Calculated properties

compound & space group & system & functional & valence band maximum below the vacuum level [eV] \\
\hline
InS & P6$_3$/mmc & nanosheet, 2L & vdW-DF-C09 & 6.08 \\